* InSbF6 (space group R-3): mBEEF cell volume per atom 17.0 Å^3/atom